Simulation summary

diamond(100)-(2×1) with one H per dimer atom, HF coverage 2.0 nm⁻², 1.01 nm² cell by r²SCAN+rVV10 (remark: a rebuilt layer, which a real surface needn't reach) => number of back bonds broken in the simulation cell 1